Simulation summary

## freestanding HfO2 thin film with (111) surfaces and 5 cation layers derived from the cubic P-43m structure, 4 H2O adsorbed on each surface per 44 Å² cell
r2SCAN+rVV10 results
remark: not checked against measurements; the film left that phase as it relaxed, and what it became depends on the search
surface excess energy per unit area relative to the parent crystal and gaseous H2O at 0 K, averaged over both sides: -0.495 J m⁻²
energy measured from the monoclinic (P21/c) bulk and a reservoir of free H2O at 0 K: 15.1 meV per cation